{"formula": "α-cristobalite SiO2(101) with 4.9 single silanols per nm²", "case": "band of the O-H stretch of weakly hydrogen-bonded OH bonded to Si (the higher in wavenumber of 2 such; 2 modes per cell) at the reacting site before the step O-SiMe3* + ZrCl4 → O-ZrCl3* + SiMe3Cl (earlier: SiMe3(NMe2) binds at O-H and loses NMe2 as HNMe2), 1.6 nm² cell", "xc": "DFT (PBEsol)", "mean internuclear distance r of the bonds taking part in the stretch [angstrom]": 0.980}